Simulation summary

a-InGaZnO4 obtained at a quenching rate of 3 K ps⁻¹, O atom (bonded to 1 In, 2 Ga and 1 Zn; 2.71 Å from the defect) at an O vacancy (charge 0; the missing O was bonded to 3 In and 1 Zn; nearest metals In at 1.4 Å, In at 2.0 Å, In at 2.7 Å, Zn at 2.7 Å and Ga at 3.1 Å) by LAK on r²SCAN geometries (remark: such values missed their lab check; a learned potential made the glass; it may ionize in a larger cell) -> quadrupole coupling C_Q of ¹⁷O 2.89 MHz